Within r²SCAN+rVV10, Na2CdTe2 (space group Ibam) is found to have a bulk modulus of 22 GPa.
Within r²SCAN+U, CuAl2SiO6 (space group P1) is found to have a calculated least direct gap of 1.91 eV.
Within DFT (r2SCAN), the (001) surface of SmCoGe2 (space group Cmcm) (no spin) is found to have a work function of 4.11 eV.
Sr13Nd3Al8Ta8O48 (space group #216) was studied in DFT (r2SCAN), where its volume equals 11.8 Å³/atom.
Within DFT (r2SCAN), NdCuO3 (space group Pnma) is found to have a bulk modulus of 114 GPa.
The (001) surface of YPd5Cd2 (space group #139) was studied in RPBE, where its adsorption energy of H by RPBE equals -0.27 eV.
ordered In0.25Al0.75Sb (space group #26) was studied in hybrid DFT (HSE06), where its calculated band gap equals 1.28 eV.
Within hybrid DFT (HSE06), Mg9W12(OH)2S24IBr9Cl6 (space group #143) is found to have a calculated band gap of 2.17 eV.
Within DFT (r2SCAN), BaCu2S2 (space group Pnma) is found to have a calculated band gap of 1.33 eV. When it is measured, the band gap is 2.3 eV (α).
Within DFT (r2SCAN), Sr4ON2 (space group #139) is found to have a density of 4.34 g/cm³, a cohesive energy of 3.94 eV/atom and a states at Fermi level of 0.51 per eV per atom.
Within DFT (r2SCAN), RbNdMo2O8 (space group #60) is found to have an energy of formation of -2.62 eV/atom.
Within DFT (r2SCAN), the (31-1) surface of Bi10Ge4O23 (space group #1) is found to have a surface energy of 0.72 J/m2.
BaHfZrOs3PtAl2 (space group #59) was studied in DFT (PBEsol), where its shear modulus equals 47 GPa and its Young's modulus equals 116 GPa.
The (110) surface of Hf2Sb (space group I4/mmm) was studied in DFT (PBEsol), where its surface energy equals 1.51 J/m2.
Within r²SCAN+rVV10, Na2La2Th5 (space group #164) is found to have a volume of 33.3 Å³/atom.
Within r²SCAN+U+rVV10, Co6O7 (space group C2/m) is found to have an energy of formation of -1.12 eV/atom.